Ca5MgFe4(CO2)2(CO3)12 in P-1 | r2SCAN meta-GGA | magnetization M: 0.00 Bohr magnetons per atom
Ba2HfIrO6 in R-3m | r2SCAN meta-GGA | magnetization M: 0.00 Bohr magnetons per atom